We ran DFT-r2SCAN on H_i close to the Ge(111)–GeO2 boundary (d = 6.2 Å into Ge from interface 1, 2-fold Ge coordination for q = +1, 1-fold for q = -1) (remark: one site in one model; a metastable level in HSE06; the same calculation in HSE06 missed its lab check) and found that its transition level above valence band of Ge (0/-1) is 0.04 eV.
We ran TASK on a vacant O site with F introduced at the defect near the boundary between Al2O3 and (001)-oriented Ge (in amorphous Al2O3, 0.4 Å from interface 1, where the upper (001) face of Ge meets Al2O3) (remark: one site in one model; includes a wider rearrangement of the stack; its depth differs with its charge; the same calculation in HSE06 missed its lab check) and found that its transition level above valence band of Ge (+1/-1) is 0.32 eV.